First-principles data

| compound | system | theory | remark | vertical level above valence band of amorphous ZrO2 (charge +1 to 0) [eV] | relaxation energy after the vertical transition (charge +1 to 0) [eV] | vertical level above valence band of amorphous ZrO2 (charge 0 to +1) [eV] | relaxation energy after the vertical transition (charge 0 to +1) [eV] | mass-weighted displacement ΔQ between the charge states (+1/0) [amu^½ Å] |
|---|---|---|---|---|---|---|---|---|
| an O vacancy near the interface of amorphous ZrO2 on amorphous SiO2 | 4.7 Å into the amorphous ZrO2 from interface 2, at a site bonded to 2 Zr | HSE06 | one site in one model; a metastable level; the glass itself may hold the carrier; this method missed its lab check | 5.14 | 0.85 | 3.10 | 1.19 | 7.2 |